First-principles data

Within AK13, Pb5STe4 (R-3m) (+1.5% biaxial strain in the (11-20) plane) is found to have a calculated E_g^dir of 1.538 eV.
Within DFT-HSE06, In2Al5P5Sb2 (R3m) (+3% uniaxial strain along [11-20]) is found to have a calculated E_g^dir of 0.965 eV, a strain energy E_s of 6.787 meV atom⁻¹ and an applied uniaxial stress (σ > 0 for tension) of 2.972 GPa.
Within HISS, C16H16N2O4 (No. 2) is found to have a calculated E_g^dir of 5.247 eV.
Al3As2InP2 (No. 6) was studied in LAK, where its calculated E_g^dir equals 2.255 eV.
Ca2MoO5 (No. 5) ((001) plane strained biaxially by -2.25%) was studied in DFT-HSE06, where its calculated E_g^dir equals 4.608 eV, its strain energy E_s equals 6.469 meV atom⁻¹ and its mean in-plane stress σ_∥ (positive = tensile) equals -2.821 GPa.
Within HSEsol, I4Te (No. 141) ((001) plane strained biaxially by -2.4%) (remark: doubtful: the step to a band edge, which was taken from another method's bands, may not hold here) is found to have a calculated E_g^dir of 2.388 eV.
F8Na3Ta (No. 15) (under 2 GPa) was studied in DFT-HSE06, where its calculated E_g^dir equals 6.744 eV.
C2H6Zn (No. 14) (under 1 GPa) was studied in HSE06+D3(BJ), where its calculated E_g^dir equals 5.608 eV.